Calculated properties

Within ωB97X-D3(BJ), gaseous Zr(OH)4 (name: tetrahydroxozirconium) is found to have a Zr partial atomic charge (Hirshfeld) of 0.88 e and a net charge of each hydroxo group from Hirshfeld population analysis of -0.22 e.
Within ωB97X-D3(BJ), gaseous ZrCp(OH)3⁺ (doublet, cation of: (cyclopentadienyl)trihydroxozirconium) is found to have a Zr partial atomic charge (Hirshfeld) of 0.84 e, a q_Hirshfeld(Cp) of 0.60 e, an algebraically smallest sum of Hirshfeld atomic charges over one hydroxo ligand of -0.15 e, a highest sum of O and H Hirshfeld charges within one hydroxo ligand of -0.14 e, a Hirshfeld N_α − N_β for the Zr atom of 0.04 and a Hirshfeld spin on Cp of 0.88.
Within ωB97X-D3(BJ), gaseous Zr(NEtMe)4⁻ (doublet, anion of: tetrakis(ethylmethylamido)zirconium (TEMAZ)) (remark: more diffuse functions might bind the anion more; the ion is at best metastable) is found to have a Zr partial atomic charge (Hirshfeld) of 0.50 e, a least positive Hirshfeld charge on one ethylmethylamido ligand of -0.39 e, a most positive Hirshfeld charge on one ethylmethylamido ligand of -0.37 e, a Hirshfeld N_α − N_β for the Zr atom of 0.74, a lowest Hirshfeld spin population on one ethylmethylamido ligand of 0.06 and a highest Hirshfeld spin population on one ethylmethylamido ligand of 0.08.
gaseous ZrO⁻ (doublet, anion of: zirconium monoxide) was studied in ωB97X-D3(BJ), where its Zr partial atomic charge (Hirshfeld) equals -0.43 e, its O partial atomic charge (Hirshfeld) equals -0.57 e, its Hirshfeld N_α − N_β for the Zr atom equals 1.01 and its Hirshfeld N_α − N_β for the O atom equals -0.01.
gaseous Zr(SH)2⁻ (doublet, anion of: bis(sulfanyl)zirconium) was studied in ωB97X-D3(BJ), where its Zr partial atomic charge (Hirshfeld) equals -0.23 e, its stockholder (Hirshfeld) charge on each SH fragment equals -0.38 e, its Hirshfeld N_α − N_β for the Zr atom equals 0.97 and its Hirshfeld spin population on each sulfanyl ligand equals 0.01.
gaseous Zr(OEt)4⁺ (doublet, cation of: tetraethoxozirconium) was studied in ωB97X-D3(BJ), where its Zr partial atomic charge (Hirshfeld) equals 0.90 e, its least positive Hirshfeld charge on one ethoxo ligand equals -0.09 e, its most positive Hirshfeld charge on one ethoxo ligand equals 0.39 e, its Hirshfeld N_α − N_β for the Zr atom equals 0.01, its lowest Hirshfeld spin population on one ethoxo ligand equals 0.00 and its highest Hirshfeld spin population on one ethoxo ligand equals 0.96.
Within ωB97X-D3(BJ), gaseous ZrI3⁻ (triplet, anion of: zirconium triiodide) (remark: a ground state's spin is unsure) is found to have a Zr partial atomic charge (Hirshfeld) of 0.05 e, a lowest Hirshfeld (stockholder) charge at any one iodine centre of -0.36 e, a highest q_Hirshfeld among the I atoms of -0.32 e, a Hirshfeld N_α − N_β for the Zr atom of 1.79, a minimum stockholder (Hirshfeld) spin population at an individual I atom of 0.04 and a maximum Hirshfeld atomic spin population for I of 0.09.
Within ωB97X-D3(BJ), gaseous Zr(NH2)3⁻ (singlet, anion of: triamidozirconium) is found to have a Zr partial atomic charge (Hirshfeld) of -0.03 e, a lowest Hirshfeld charge on a single amido ligand of -0.33 e and a max. Hirshfeld charge per NH2 ligand of -0.30 e.
gaseous Zr(NHMe)(OMe)3⁺ (doublet, cation of: trimethoxo(methylamido)zirconium) was studied in ωB97X-D3(BJ), where its Zr partial atomic charge (Hirshfeld) equals 0.94 e, its Hirshfeld charge on the methylamido ligand equals 0.41 e, its net charge of each methoxo ligand from Hirshfeld analysis equals -0.12 e, its Hirshfeld N_α − N_β for the Zr atom equals 0.02, its Hirshfeld spin population on the methylamido ligand equals 0.95 and its Hirshfeld spin population per methoxide ligand equals 0.
Within ωB97X-D3(BJ), gaseous ZrOBr2 (name: dibromooxozirconium) is found to have a Zr partial atomic charge (Hirshfeld) of 0.85 e, an O partial atomic charge (Hirshfeld) of -0.44 e and a Hirshfeld charge per Br atom of -0.20 e.
gaseous Zr(OtBu)4⁻ (doublet, anion of: tetrakis(tert-butoxo)zirconium) was studied in ωB97X-D3(BJ) (remark: the ion is at best metastable), where its Zr partial atomic charge (Hirshfeld) equals 0.57 e, its Hirshfeld charge on each tert-butoxo ligand equals -0.39 e, its Hirshfeld N_α − N_β for the Zr atom equals 0.83 and its Hirshfeld spin population on each tert-butoxo ligand equals 0.04.
Within ωB97X-D3(BJ), gaseous ZrMeF3 (name: trifluoro(methyl)zirconium) is found to have a Zr partial atomic charge (Hirshfeld) of 0.97 e, a Hirshfeld fragment charge of the CH3 ligand of -0.15 e and a Hirshfeld charge per F atom of -0.27 e.
gaseous ZrCl3(OMe)⁺ (doublet, cation of: trichloro(methoxo)zirconium) was studied in ωB97X-D3(BJ), where its Zr partial atomic charge (Hirshfeld) equals 0.80 e, its Hirshfeld charge per Cl atom equals -0.07 e, its charge on the MeO ligand from Hirshfeld population analysis equals 0.41 e, its Hirshfeld N_α − N_β for the Zr atom equals 0.01, its integrated spin density on each Cl atom (Hirshfeld partitioning) equals 0.02 and its Hirshfeld spin population of the methoxide ligand equals 0.96.
Within ωB97X-D3(BJ), gaseous Zr(NEt2)2 (name: bis(diethylamido)zirconium) (remark: a ground state's spin is unsure) is found to have a Zr partial atomic charge (Hirshfeld) of 0.25 e and a Hirshfeld charge on each diethylamido ligand of -0.13 e.
Within ωB97X-D3(BJ), gaseous ZrF2(NMe2)⁺ (singlet, cation of: (dimethylamido)difluorozirconium) is found to have a Zr partial atomic charge (Hirshfeld) of 1.28 e, a Hirshfeld charge per F atom of -0.22 e and a dimethylamido ligand charge (Hirshfeld) of 0.17 e.
gaseous ZrF(NMe2)2⁺ (singlet, cation of: bis(dimethylamido)fluorozirconium) was studied in ωB97X-D3(BJ), where its Zr partial atomic charge (Hirshfeld) equals 1.07 e, its F partial atomic charge (Hirshfeld) equals -0.25 e and its Hirshfeld charge q(NMe2) of each dimethylamido ligand equals 0.09 e.